DFT results

Q: What does r²SCAN on r²SCAN+rVV10 geometries give for a free-standing ZrO₂ slab (parent phase: polar orthorhombic Pca21, orientation: (100), cation layers: 6) (polar axis along c, 2 NH₃ adsorbed on each surface per 26 Å² cell) (remark: not checked against measurements; the bare film is only metastable)?
A: The energy change from the bare film (per NH3 taken up, negative if favorable) is -0.822 eV.

Task: estimate the one-shot HSE06 on r²SCAN+rVV10 orbitals and geometries result for a free-standing (111) slab of nonpolar orthorhombic (Pbcn) HfO₂ with 5 cation layers (Miller indices refer to a 4.9 × 5.7 × 5.2 Å cell, 2 O per 48 Å² cell on each surface replaced by 2 F each) (remark: not checked against measurements; the bare film is only metastable).
Answer: energy change from the bare film (per O replaced by 2 F, taking up HF and giving off H2O, negative if favorable) -2.377 eV and change in ionisation energy from the bare film (from the bulk band edge, mean of both faces) 1.33 eV

Task: estimate the r²SCAN on r²SCAN+rVV10 geometries result for a free-standing (011) film of 8 cation layers cut from polar orthorhombic (Pca21) Hf0.5Zr0.5O2 (polar axis c, Hf and Zr in alternate planes, with 1 HF taken up on each face per 37 Å² cell) (remark: not checked against measurements; includes the effect of the field from its faces' net charge; the bare film is only metastable; it may have no barrier to the lower form; only metastable).
Answer: energy change from the bare film (per HF taken up, negative if favorable) -2.544 eV